Simulation summary

near-interface Si2O≡Si• center with added F in SiO2/Si(001), 1.3 Å deep in Si, measured from interface 1
functional: r2SCAN
remark: one site in one model; the site was built around H, so may be tight; a lower structure may be missing; not checked against measurements
binding energy (positive = bound) relative to interstitial F located 7.0 Å into the Si, with the Fermi level at the Si valence band maximum: 3.19 eV
F binding energy referenced to an interstitial site 7.0 Å inside the Si (Fermi level at the center of the Si bandgap, positive if favorable): 3.57 eV
energy released on capture of an interstitial F atom from 7.0 Å inside the Si (E_C − E_F = 0 in Si): 3.62 eV